| crystal | case | functional | remark | ΔE_seg (reference: same defect in bulk MoSi2, negative = segregation favored) [eV] |
|---|---|---|---|---|
| diffusion of the interstitial N along the (112)[1-10] symmetric tilt grain boundary in C11b MoSi2 | - | r2SCAN | not checked against measurements | -1.55 |
| diffusion of the pair of substitutional S and a vacancy on Si sites along the coincidence interface of tetragonal MoSi2(110) with TiN(001) | matched at 6:12 surface cells, rotated by 1.7°, TiN strained by 2.7% and -3.8% | RPBE | the same calculation in r2SCAN missed its lab check; an idealized interface | -2.00 |
| diffusion of the pair of substitutional S and a vacancy on Si sites along the coincidence interface of tetragonal MoSi2(110) with N-terminated WC-type TaN(0001) | 4:9 supercell match, relative rotation 0.1°, with the strain (2.8% and 2.5%) applied to TaN | PBEsol | the same calculation in r2SCAN missed its lab check; an idealized interface | -1.19 |